We ran r2SCAN on Mn₅Al₈ (I4/mmm) and found that its ρ is 4.22 g/cm³, its signed distance to the hull of all other phases (positive above) is 103 meV per atom, its cohesive energy is 3.64 eV atom⁻¹ and its N(EF) is 0.40 per eV per atom.